r2SCAN predicts that Ca4GeS5 in I4, #79 has a bulk modulus of 57 GPa. PBEsol gives Ba2HfO6Ta in Fm-3m, #225 (remark: without LO-TO splitting) a highest zone-center phonon frequency of 783 cm⁻¹. r2SCAN predicts that CsKMg2Sb2 in P4mm, #99 has a hole mass (harmonic mean over directions) of 0.521 m_e. HSE06 predicts that Al2AuZr in P4/mmm, #123 (remark: without LO-TO splitting) has a highest zone-center phonon frequency of 324 cm⁻¹.